{"formula": "Ti2MoPd", "sg": "Fm-3m", "case": "neutral Pd vacancy, 32-atom cell", "xc": "AM05", "DOS within ~0.4 eV of EF [states/eV per atom]": 0.661}